Computed values

With r²SCAN molecular dynamics, we obtain for the recoil ejection of SiCl from the surface of p(2×2)-reconstructed Si(100) slab (initially adsorbate-free, tilted dimers) with Cl added at a surface density of 3.4 nm⁻² (COM kick to SiCl along the outward normal, E_recoil = 9.252 eV, 3 Si-Si bonds to slab, group's Si at depth 1.94 Å from topmost atom, A_cell = 1.18 nm², T = 0 K, one run) an increase in potential energy at t = 119.84 fs of 6.91 eV and an increase in potential energy at t = 157.23 fs of 7.07 eV.